compound & space group & case & method & remark & result \\
\hline
BaMg4In8 & C2/m & neutral Mg vacancy, 26-atom cell & hybrid DFT (HSE06) & - & electronic density of states near the Fermi level (within about 0.4 eV) 0.384 states/eV per atom \\
CdHg$_{3}$ZnSe$_{5}$ (010) & Imm2, No. 44 & 8.5 Å slab & DFT (r2SCAN) & - & average distance from each atom to its closest neighbor 2.545 Å; z$_{max}$ − z$_{min}$ of the slab's atomic positions 7.136 Å; shortest interatomic distance 2.405 Å \\
Ru (11$\bar{2}$0) & R$\bar{3}$m, No. 166 & 4.0 Å slab & DFT (r2SCAN) & - & electronic density of states near the Fermi level (within about 0.2 eV) 1.416 states/eV per atom \\
La3CuSiSe7 & P63 & Br substituting for Se (site 2 of 3), 1 in 14 & hybrid DFT (HSE06) & doubtful: it includes the strain energy of another functional's geometry & ΔE$_{sub}$ 1.32 eV \\
In$_{3}$GaSb$_{4}$Se$_{4}$Te$_{8}$ & Pm, No. 6 & - & r²SCAN+D3(BJ) & - & calculated energy gap 0.17 eV \\
TiMo$_{2}$RuN$_{4}$ (11$\bar{2}$0) & P$\bar{3}$m1, No. 164 & 7.1 Å slab & DFT (r2SCAN) & - & surface energy 2.24 J/m2 \\
LaPdAuGe2 & P4/nmm & (100) surface, 8.8 Å film & hybrid DFT (HSE06) & doubtful: it includes the strain energy of another functional's geometry & surface energy 1.14 J/m2 \\
Ta$_{3}$Ag$_{2}$ & Fmmm, No. 69 & - & rev-vdW-DF2 & - & electronic density of states near the Fermi level (within about 0.4 eV) 0.606 states/eV per atom \\
Sn$_{2}$GeSi$_{2}$ & C2/m, No. 12 & In$_{\mathrm{Ge}}$ defect, 1 out of 6 & DFT (r2SCAN) & - & cell length a 7.244 Å; unit-cell parameter b 4.183 Å; unit-cell parameter c 17.69 Å; average distance from the impurity site to the 4 nearest atoms 2.673 Å; per-atom volume change ΔV/V$_{0}$ 1.249 % \\
Hf$_{3}$Fe$_{2}$Cu (110) & P4/mmm, No. 123 & 10.9 Å slab & DFT (r2SCAN) & - & E$_{vac}$ − E$_{F}$ 4.20 eV \\
TaIrCo & P6$_{3}$/mmc, No. 194 & - & vdW-DF-cx & - & electronic density of states near the Fermi level (within about 0.2 eV) 0.740 states/eV per atom \\
TaPt$_{8}$ & I4/mmm, No. 139 & - & EAM (force field) & - & lowest optical phonon frequency at Γ (imaginary shown as negative) 76.49 cm^-1 \\
Pd4CeCa3 & P4/mmm & - & DFT-PBEsol & - & cell length a 3.480 Å; unit-cell parameter c 14.04 Å; density 6.700 g/cm³; average distance from each atom to its closest neighbor 2.988 Å; average distance from Ce to its 8 nearest neighbors 2.963 Å \\
Zr$_{4}$ZnIn (110) & C2/m, No. 12 & 14.5 Å slab & r²SCAN+SOC & doubtful: it includes the strain energy of another functional's geometry & surface energy 1.57 J/m2 \\
Ga$_{4}$AlSb$_{5}$ & I$\bar{4}$m2, No. 119 & - & DFT (r2SCAN) & - & cell length a 4.349 Å; unit-cell parameter c 30.63 Å \\
NbPt$_{3}$Al$_{2}$ (101) & P4/mmm, No. 123 & 13.7 Å slab & DFT-PBEsol & - & electronic density of states near the Fermi level (within about 0.2 eV) 0.558 states/eV per atom \\